## I/Ge(100), coverage 9.4 I nm⁻², adsorbed on the clean p(2×2) buckled-dimer reconstruction, removal of one surface atom as GeI2(g), surface area of 1.28 nm² per cell
rev-vdW-DF2//r²SCAN+rVV10 results
remark: not checked against measurements; a rebuilt layer, which a real surface needn't reach; an upper bound
E_removal (easiest site found, any ligands from the surface): 1.14 eV

## originally adsorbate-free Si(111) in the (2×2) adatom/rest-atom reconstruction, with 3.9 Cl nm⁻² added by adsorption, removal of one surface atom as SiCl(g), surface area of 1.53 nm² per cell
r²SCAN+rVV10 results
remark: not checked against measurements; an upper bound
E_removal (easiest site found, any ligands from the surface): 4.38 eV

## initially clean Ag(111) after adsorption of 4.6 Br atoms per nm², removal of one surface atom as AgBr(g), surface area of 0.86 nm² per cell
rev-vdW-DF2//r²SCAN+rVV10 results
remark: not checked against measurements; an upper bound
E_removal (easiest site found, any ligands from the surface): 3.24 eV

## initially bare Si0.5Ge0.5(100), with buckled dimers (p(2×2)), after adsorbing 9.8 H per nm², removal of one surface atom as GeH2(g), 1.23 nm² cell
RPBE//r²SCAN+rVV10 results
remark: not checked against measurements; a rebuilt layer, which a real surface needn't reach; an upper bound; one random arrangement of the alloy
E_removal (easiest site found, any ligands from the surface): 2.73 eV